Formula, Case, Method, Remark, Result
oxygen vacancy in amorphous Ga–Zn–O (Ga:Zn = 1:1), 162-atom sample no. 2, r2SCAN meta-GGA, a learned potential made the glass; not checked against measurements; corrected for the glass's own relaxation, long-range migration barrier from the deepest site (charge +2) 1.74 eV
interstitial H in non-crystalline In-Zn oxide of metal ratio In:Zn = 1:5, 150-atom sample no. 5, r2SCAN meta-GGA, "a learned potential made the glass; the activation energy is too high, to judge by measurements", long-range migration barrier from the deepest site (charge +1) 1.14 eV
"missing oxygen atom in amorphous In-Ga-Zn oxide with In, Ga and Zn in the atomic ratio 1:1:4", 156-atom sample no. 5, HSE06 (relaxed in HSE06), a learned potential made the glass; not checked against measurements; corrected for the glass's own relaxation, long-range migration barrier from the deepest site (charge +2) 1.38 eV
interstitial H in amorphous In-Ga-Zn oxide (In:Ga:Zn = 1:3:6), 154-atom sample no. 7, HSE06 hybrid DFT, "a learned potential made the glass; the activation energy is too high, to judge by measurements", long-range migration barrier from the deepest site (charge +1) 1.20 eV
an O vacancy in amorphous In-Ga-Zn oxide (In:Ga:Zn = 2:3:1), 174-atom sample no. 8, HSE06 (relaxed in HSE06), a learned potential made the glass; not checked against measurements; the highest saddle's energy is only estimated; corrected for the glass's own relaxation, long-range migration barrier from the deepest site (charge +2) 1.21 eV
interstitial H in amorphous In-Ga oxide (In:Ga = 1:5), 180-atom sample no. 1, HISS, "a learned potential made the glass; the activation energy is too high, to judge by measurements", long-range migration barrier from the deepest site (charge +1) 1.44 eV
oxygen vacancy in amorphous In–Ga–O (In:Ga = 1:2), 180-atom sample no. 7, HSE06 hybrid DFT, a learned potential made the glass; not checked against measurements, long-range migration barrier from the deepest site (charge +2) 2.08 eV
oxygen vacancy in amorphous In–Zn–O (In:Zn = 2:1), 168-atom sample no. 1, HSE06 (relaxed in HSE06), a learned potential made the glass; not checked against measurements, long-range migration barrier from the deepest site (charge +2) 0.91 eV
an O vacancy in amorphous In-Ga-Zn oxide (In:Ga:Zn = 2:1:1), 171-atom sample no. 6, HSE06 (relaxed in HSE06), a learned potential made the glass; not checked against measurements, long-range migration barrier from the deepest site (charge +2) 1.14 eV
"H_i defect in amorphous In-Ga-Zn oxide, cation ratio In:Ga:Zn = 1:3:2", 168-atom sample no. 1, HSE06 (relaxed in HSE06), "a learned potential made the glass; the activation energy is too high, to judge by measurements", long-range migration barrier from the deepest site (charge +1) 1.40 eV
"H_i defect in amorphous In-Ga-Zn oxide, cation ratio In:Ga:Zn = 3:2:1", 174-atom sample no. 6, DD-PBE0, "a learned potential made the glass; the activation energy is too high, to judge by measurements", long-range migration barrier from the deepest site (charge +1) 1.42 eV
V_O defect in amorphous InGaZnO4 with a low density of 5.24 g/cm³, 168-atom sample no. 5, HSE06 (relaxed in HSE06), a learned potential made the glass; not checked against measurements; the highest saddle's energy is only estimated; corrected for the glass's own relaxation, long-range migration barrier from the deepest site (charge +2) 2.12 eV
H_i in a-Ga2O3, 180-atom sample no. 3, HISS, "a learned potential made the glass; the activation energy is too high, to judge by measurements", long-range migration barrier from the deepest site (charge +1) 1.50 eV
interstitial H in non-crystalline In-Sn oxide of metal ratio In:Sn = 9:1, 153-atom sample no. 5, r2SCAN meta-GGA, "a learned potential made the glass; the activation energy is too high, to judge by measurements", long-range migration barrier from the deepest site (charge +1) 1.18 eV
"H_i defect in amorphous In-Ga-Zn oxide, cation ratio In:Ga:Zn = 2:1:2", 161-atom sample no. 3, r2SCAN meta-GGA, "a learned potential made the glass; the activation energy is too high, to judge by measurements", long-range migration barrier from the deepest site (charge +1) 1.00 eV
interstitial H in amorphous In2O3, 180-atom sample no. 7, HSE06 hybrid DFT, "a learned potential made the glass; the activation energy is too high, to judge by measurements", long-range migration barrier from the deepest site (charge +1) 1.30 eV
"missing oxygen atom in amorphous In-Ga-Zn oxide with In, Ga and Zn in the atomic ratio 1:2:1", 171-atom sample no. 5, HISS, a learned potential made the glass; not checked against measurements; corrected for the glass's own relaxation, long-range migration barrier from the deepest site (charge +2) 1.81 eV
"missing oxygen atom in amorphous In-Ga-Zn oxide with In, Ga and Zn in the atomic ratio 5:1:6", 162-atom sample no. 1, HISS, a learned potential made the glass; not checked against measurements; the highest saddle's energy is only estimated, long-range migration barrier from the deepest site (charge +2) 1.33 eV
an O vacancy in amorphous In-Ga-Zn oxide (In:Ga:Zn = 3:1:2), 168-atom sample no. 5, r2SCAN meta-GGA, a learned potential made the glass; not checked against measurements, long-range migration barrier from the deepest site (charge +2) 1.07 eV
interstitial H in amorphous In-Ga oxide (In:Ga = 1:1), 180-atom sample no. 2, DD-PBE0, "a learned potential made the glass; the activation energy is too high, to judge by measurements", long-range migration barrier from the deepest site (charge +1) 1.40 eV
interstitial H in non-crystalline In-Zn oxide of metal ratio In:Zn = 5:1, 174-atom sample no. 6, DD-PBE0, "a learned potential made the glass; the activation energy is too high, to judge by measurements", long-range migration barrier from the deepest site (charge +1) 1.29 eV
interstitial H in non-crystalline Ga-Zn oxide of metal ratio Ga:Zn = 1:5, mean over samples, HSE06 (relaxed in HSE06), "a learned potential made the glass; the activation energy is too high, to judge by measurements", long-range migration barrier from the deepest site (charge +1) 1.29 eV
interstitial H in non-crystalline In-Zn oxide of metal ratio In:Zn = 1:2, mean over samples, DD-PBE0, "a learned potential made the glass; the activation energy is too high, to judge by measurements", long-range migration barrier from the deepest site (charge +1) 1.35 eV
"missing oxygen atom in amorphous In-Ga-Zn oxide with In, Ga and Zn in the atomic ratio 1:4:1", mean over samples, HSE06 hybrid DFT, a learned potential made the glass; not checked against measurements, long-range migration barrier from the deepest site (charge +2) 1.54 eV